DFT results

Task: estimate the B3LYP result for Ca$_{16}$Sn$_{15}$WO$_{48}$ in R3.
Answer: formation energy -2.38 eV per atom

Q: What does r2SCAN give for a (20$\bar{2}$1)-oriented surface of alpha-La?
A: The surface energy is 0.79 J/m².

Q: What does r2SCAN give for SrSc2O4 in Cmcm?
A: The shear modulus is 86 GPa and the Young's modulus is 217 GPa.

Task: estimate the r2SCAN result for Ca$_3$MgHfSi$_3$O$_{12}$ in Ia$\bar{3}$.
Answer: density 4.37 g/cm³, energy above competing phases -6 meV/atom and cohesive energy 6.46 eV/atom

Task: estimate the a search for surface states (r²SCAN) result for In$_2$AlP$_3$ in Cc (remark: may differ on a face or cut of like energy).
Answer: calculated reach of empty surface states into the gap 0.29 eV, calculated reach of filled surface states into the gap 0.00 eV and calculated part of the gap that surface states fill 0.29 eV

Task: estimate the r2SCAN result for SrZnO$_2$ in Pnma.
Answer: formation energy -2.32 eV per atom

When GaS (P63/mmc) is measured, the bulk modulus is 37 GPa.
Q: What does r²SCAN+rVV10 give for beta-GaS in P63/mmc?
A: The bulk modulus is 35 GPa.

Q: What does GW (G0W0 from r²SCAN) give for Na3BO3 in P21/c?
A: The calculated band gap is 6.63 eV.